First-principles data

## NiPtCu12 [P-1]
r²SCAN results
average volume per atom: 11.7 Å³ per atom

## (110)-oriented V2Ti2ZrN5 surface [I4/mmm], 8.5 Å thin film
PBEsol results
D(E) averaged from about 0.2 eV below to about 0.2 eV above EF: 0.596 states/eV per atom

## CuK2P [Cmcm], neutral vacant Cu site, 32-atom host supercell, chemical potentials taken from the elemental phases
LDA results
remark: doubtful: it includes the strain energy of another functional's geometry
energy of formation: 1.22 eV

## Cs2BiF6 [Fm-3m], (111) surface, 10.7 Å film
HSEsol results
calculated VBM–CBM gap: 0.00 eV

## Ba2FeTaO6 [Fm-3m], Mn substituting for Fe, 1 in 4
r²SCAN results
remark: not the ground state
calculated HOMO-LUMO energy gap ΔEHL: 0.000 eV

## CuLaO3 [Imma], neutral vacant O site (6-fold site), 40-atom host supercell, chemical potentials taken from the elemental phases
r²SCAN results
energy of formation: 1.48 eV

## (010)-oriented KCNS surface [Pbcm], 13.1 Å thin film
PBEsol results
surface energy per unit area: 0.18 J/m^2

## Zn4Cd4Se7Te [P3m1]
GAM results
calculated HOMO-LUMO energy gap ΔEHL: 0.033 eV

## Pt2Si [P31m], Cr-on-Pt substitution (4-fold site), substitution level 1/18
r²SCAN results
D(E) averaged from about 0.4 eV below to about 0.4 eV above EF: 0.205 states/eV per atom
spin polarization around the Fermi energy: 1.70 %
net μ_spin per cell: 4.283 μB
maximum spin magnetic moment on a single atom: 3.451 μB

## In3TiMg2S8 [R-3m]
r²SCAN+rVV10 results
maximum spin magnetic moment on a single atom: 0.845 μB

## Sn3GaSc2, (001)-oriented film, film thickness ~8 Å, plane indexed on the ordered lattice, Zn replacing the outermost Sn atoms
LDA results
remark: doubtful
D(E) averaged from about 0.2 eV below to about 0.2 eV above EF: 0.944 states/eV per atom

## In4Mg6Ca [P-6m2], Zn-on-In substitution (6-fold site), substitution level 1/12
LDA results
D(E) averaged from about 0.4 eV below to about 0.4 eV above EF: 0.343 states/eV per atom